First-principles data

| Compound | System | Theory | Remark | Intrinsic coercive field from the path's steepest slope (forward) [MV/cm] | Intrinsic coercive field from the path's steepest slope (backward) [MV/cm] |
|---|---|---|---|---|---|
| Er-doped polar orthorhombic ZrO2 (Pca2₁) with Er on 6.25% of cation sites and charge-compensating vacancies on 1.56% of O sites | biaxially strained (0%) (111) film, single Zr30Er2O63 SQS, coherent polarization reversal through the tetragonal structure | DFT-r2SCAN | the same calculation in r2SCAN+rVV10 missed its lab check; real films switch at far lower fields | 7.6 | 6.0 |
| wurtzite-structure ZnO with 8.33% of its cation sites occupied by Be | film orientation (0001), biaxial strain 0%, one Zn44Be4O48 SQS, switching path: uniform, via layered hexagonal | DFT-r2SCAN | the same calculation in r2SCAN+rVV10 missed its lab check; real films switch at far lower fields | 29.9 | 30.0 |